formula & space group & case & method & remark & result \\
\hline
Ti$_{3}$Bi & Pm$\bar{3}$n, #223 & Si-for-Bi substitution, 1 in 8 & GGA-PBEsol & - & DOS near E$_{F}$ (about ±0.4 eV) 1.409 states/eV per atom \\
Pd5Au2Zn2 & C2/m & neutral Pd vacancy (next to 2 Au, 6 Pd and 4 Zn), 36-atom cell & GGA-PBEsol & - & DOS near E$_{F}$ (about ±0.4 eV) 0.502 states/eV per atom \\
Ti$_{2}$CoNi$_{2}$Si$_{10}$ & R$\bar{3}$m, #166 & neutral vacant Si site (next to 1 Co, 3 Ni and 6 Si), 45-atom cell & HSE03 & - & DOS near E$_{F}$ (about ±0.4 eV) 0.268 states/eV per atom \\
NbW$_{3}$Mo$_{2}$C$_{3}$ & P3m1, #156 & neutral vacant W site (site 3 of 3), 36-atom cell & rev-vdW-DF2 & - & DOS near E$_{F}$ (about ±0.4 eV) 0.439 states/eV per atom \\
MgCr$_{6}$P$_{4}$ & P$\bar{6}$m2, #187 & neutral vacant P site (6-fold site), 33-atom cell & GGA-PBEsol & doubtful & DOS near E$_{F}$ (about ±0.4 eV) 0.980 states/eV per atom; near-E$_{F}$ spin polarization -13.09 %; net spin magnetic moment per cell 2.143 Bohr magnetons; maximum spin magnetic moment on a single atom 1.052 Bohr magnetons \\
Zr$_{5}$Sn$_{3}$C & P6$_{3}$/mcm, #193 & - & r²SCAN & - & DOS near E$_{F}$ (about ±0.4 eV) 0.520 states/eV per atom \\
IrCo$_{9}$ & P$\bar{6}$m2, #187 & Ni-for-Co substitution (site 4 of 5), 11.1% Ni & GGA-PBEsol & - & DOS near E$_{F}$ (about ±0.4 eV) 1.069 states/eV per atom; near-E$_{F}$ spin polarization -36.59 %; net spin magnetic moment per cell 13.6 Bohr magnetons; maximum spin magnetic moment on a single atom 1.694 Bohr magnetons \\
La2Au3GaAl4 & P-4m2 & - & HSE & - & DOS near E$_{F}$ (about ±0.4 eV) 0.363 states/eV per atom \\
Zr2ZnSi & C2 & - & r2SCAN+rVV10 & - & DOS near E$_{F}$ (about ±0.4 eV) 0.590 states/eV per atom \\
Pt3 S1 Se4 Te1 & P3m1, #156 & Fe-for-Te substitution, 1 in every 4 substituted & r2SCAN-L & - & DOS near E$_{F}$ (about ±0.4 eV) 0.281 states/eV per atom; near-E$_{F}$ spin polarization 1.48 %; net spin magnetic moment per cell 4.059 Bohr magnetons; maximum spin magnetic moment on a single atom 3.335 Bohr magnetons \\
PdAl & P213 & Sn substituting for Al, 1 in 16 & HSE & - & DOS near E$_{F}$ (about ±0.4 eV) 0.182 states/eV per atom \\
In7Sn5 & Pmm2 & Al substituting for Sn (next to 6 In and 6 Sn), 20% Al & GGA-PBEsol & doubtful & DOS near E$_{F}$ (about ±0.4 eV) 0.449 states/eV per atom \\
La$_{4}$Ni$_{3}$Sb$_{8}$ & P$\bar{4}$m2, #115 & - & MVS & - & DOS near E$_{F}$ (about ±0.4 eV) 0.588 states/eV per atom \\
Sr$_{2}$Au$_{2}$Ge$_{3}$ & P2$_{1}$/m, #11 & Zn-for-Ge substitution (9-fold site), 1 in 12 & r²SCAN & - & DOS near E$_{F}$ (about ±0.4 eV) 0.324 states/eV per atom \\
PdAl$_{2}$ & Pnma, #62 & Ge-for-Al substitution (10-fold site), 1 in 16 & HSE & - & DOS near E$_{F}$ (about ±0.4 eV) 0.196 states/eV per atom \\
Ti$_{3}$Ir & Immm, #71 & neutral Ti antisite on the Ir site, 36-atom cell & mBEEF & - & DOS near E$_{F}$ (about ±0.4 eV) 1.088 states/eV per atom \\
Sc$_{5}$SnBi$_{4}$ & I4/m, #87 & - & TASK & - & DOS near E$_{F}$ (about ±0.4 eV) 0.249 states/eV per atom \\
Mg$_{9}$In$_{4}$ & I4/m, #87 & neutral vacant Mg site (site 1 of 3), 39-atom cell & v2-sregTM & - & DOS near E$_{F}$ (about ±0.4 eV) 0.402 states/eV per atom \\
ScZrRuIr & F-43m & W substituting for Sc, 1 in 8 & GGA-PBEsol & - & DOS near E$_{F}$ (about ±0.4 eV) 0.599 states/eV per atom \\
La$_{2}$Pd$_{6}$Zn & P$\bar{3}$m1, #164 & neutral B interstitial, 27-atom cell & SOGGA11 & - & DOS near E$_{F}$ (about ±0.4 eV) 0.328 states/eV per atom \\
MnNiZn$_{6}$ & P4/mmm, #123 & - & GGA-PBEsol & - & DOS near E$_{F}$ (about ±0.4 eV) 0.395 states/eV per atom; near-E$_{F}$ spin polarization -10.59 %; maximum spin magnetic moment on a single atom 2.935 Bohr magnetons \\
LaCoPdP$_{2}$ & Cmme, #67 & - & GGA-PBEsol & - & DOS near E$_{F}$ (about ±0.4 eV) 0.459 states/eV per atom \\
Ba2LaIrO6 & R-3 & - & HSE & - & DOS near E$_{F}$ (about ±0.4 eV) 0.013 states/eV per atom; maximum spin magnetic moment on a single atom 1.088 Bohr magnetons \\
MgTiIrRh & F$\bar{4}$3m, #216 & neutral Mg antisite on the Ir site, 32-atom cell & r2SCAN+SOC & - & DOS near E$_{F}$ (about ±0.4 eV) 0.274 states/eV per atom \\